## Ru(0001) (clean), band of the Si-Cl stretch of Cl bonded to Si (mixed with the Ru-Si stretch of Si bonded to three Cl and Ru; one mode per cell) at the reacting site after the step SiCl4 → SiCl3* + Cl*, cell area 1.0 nm²
r2SCAN+rVV10 results
remark: such values missed their lab check in r2SCAN+rVV10; the product may have lower forms
harmonic wavenumber: 553 cm-1

## α-cristobalite SiO2(101) slab bearing 4.9 single silanols (≡Si-OH) per square nanometer of surface, band of the bend of SH bonded to Mo (one mode per cell) at the reacting site after the step O-MoOCl3* + H2S → O-MoOCl2(SH)* + HCl (earlier: MoOCl4 binds at O-H and loses Cl as HCl), cell area 1.6 nm²
rev-vdW-DF2 results
remark: such values missed their lab check in r2SCAN+rVV10; the product may have lower forms; less sure, as it couples to atoms that were held
harmonic wavenumber: 738 cm-1

## Mo(110) (clean), band of the rock of CH3 bonded to C (mixed with the torsion of CH3 bonded to C; skeletal bend at CH bonded to two C and N; the 8th highest in wavenumber of 8 such; one mode per cell) at the reacting site after the step SiH3(NiPr2) → SiH3* + NiPr2*, cell area 1.1 nm²
DFT (PBEsol) results
remark: such values missed their lab check in r2SCAN+rVV10; the product may have lower forms
harmonic wavenumber: 347 cm-1

## amorphous InGaZnO4 surface model (OH coverage = 6.9 nm⁻²), band of the antisymmetric W-F stretch of F bonded to W (the higher in wavenumber of 2 such; 2 modes per cell) at the reacting site after the step O-WF5* + H2O → O-WF4(OH)* + HF (earlier: WF6 binds at O-H and loses F as HF), cell area 1.2 nm²
rev-vdW-DF2 results
remark: such values missed their lab check in r2SCAN+rVV10; one small patch, and a learned potential made the glass; the product may have lower forms; less sure, as it couples to atoms that were held
harmonic wavenumber (intensity-weighted mean): 550 cm-1

## β-Si3N4(0001) with 6.0 NH2 and 6.0 NH per nm², band of the N-H stretch of weakly hydrogen-bonded NH2 bonded to Hf and Si (mixed with the antisymmetric N-H stretch of hydrogen-bonded NH2 bonded to Hf and Si; the higher in wavenumber of 2 such; one mode per cell) at the reacting site after the step N-H* + HfI4 → N-HfI3* + HI, 1.5 nm² cell
DFT (PBEsol) results
remark: such values missed their lab check in r2SCAN+rVV10; the product may have lower forms
harmonic wavenumber: 3377 cm-1

## Si(111):H with one H on every atop site, band of the antisymmetric Si-C stretch of CH3 bonded to Si (mixed with the rock of CH3 bonded to Si; 2 modes per cell) at the reacting site after the step Si-H* + SiMe3(NMe2) → Si-SiMe3* + HNMe2, cell area 1.2 nm²
rev-vdW-DF2 results
remark: the product may have lower forms
harmonic wavenumber (intensity-weighted mean): 675 cm-1

## 4H-carborundum in P63mc, #186, Mg substitutional on Si neighboring a vanadium substitutional on Si, 4H polytype, charge 0, Cs symmetry, local vibrational mode: the 2nd highest of 3, mostly of atoms other than the defect's Mg, in a phonon gap
r2SCAN meta-GGA results
remark: its lab check passed, but had no case like this; a nearby empty level may soften the modes too much
harmonic wavenumber: 682 cm-1
harmonic wavenumber (96-site cell, one k-point): 711 cm-1
harmonic wavenumber (²⁶Mg in place of ²⁴Mg at the defect's Mg): 682 cm-1
harmonic wavenumber (¹³C in place of ¹²C at a C 2.08 Å from the defect's Mg): 668 cm-1

## ZrO2(-111) (monoclinic, hydroxylated, 4.5 bridging OH/nm²), band of the O-H stretch of OH bonded to Hf and two Zr (one mode per cell) at the reacting site before the step O-H* + O-HfCl3* → (O)2HfCl2* + HCl (earlier: HfCl4 binds at O-H and loses Cl as HCl), cell area 1.3 nm²
r2SCAN+rVV10 results
remark: such values missed their lab check in r2SCAN+rVV10
harmonic wavenumber: 3721 cm-1
anharmonic wavenumber (Morse estimate): 3534 cm-1
harmonic wavenumber with D in place of H: 2707 cm-1

## adsorbate-free hexagonal La2O3(0001), band of the Hf-O stretch of O bonded to Hf and three La (mixed with the La-O stretch of O bonded to Hf and three La; Hf-O stretch of O bonded to Hf and two La; one mode per cell) at the reacting site after the step HfCl4 → HfCl3* + Cl*, cell area 1.2 nm²
r2SCAN+rVV10 results
remark: such values missed their lab check in r2SCAN+rVV10; other bonds also changed, which the equation doesn't show; the product may have lower forms
harmonic wavenumber: 578 cm-1

## amorphous HfO2 surface model (OH coverage = 6.7 nm⁻²), band of the Hf-O stretch of OH bonded to two Hf (mixed with the Hf-Cl stretch of Cl bonded to Hf; the lower in wavenumber of 2 such; one mode per cell) at the reacting site after the step O-HfCl3* + H2O → O-HfCl2(OH)* + HCl (earlier: HfCl4 binds at O-H and loses Cl as HCl), cell area 1.2 nm²
r2SCAN+rVV10 results
remark: such values missed their lab check in r2SCAN+rVV10; one small patch, and a learned potential made the glass; the product may have lower forms; less sure, as it couples to atoms that were held
harmonic wavenumber: 349 cm-1
harmonic wavenumber with D in place of H: 346 cm-1

## α-stannous oxide, F(O)-H(i), charge +2, C1 symmetry, local vibrational mode: the 2nd highest of 3, a bend or wag of H across its bond to O
RPBE at r2SCAN's lattice results
harmonic wavenumber (72-site cell, one k-point): 975 cm-1

## bare GaAs(110), band of the antisymmetric C-H stretch of CH3 bonded to Si (6 modes per cell) at the reacting site after the step SiMe3(NMe2) → SiMe3* + NMe2*, cell area 1.4 nm²
r2SCAN+rVV10 results
remark: the product may have lower forms
harmonic wavenumber (intensity-weighted mean): 3088 cm-1
anharmonic wavenumber (Morse estimate): 2959 cm-1
harmonic wavenumber with D in place of H: 2284 cm-1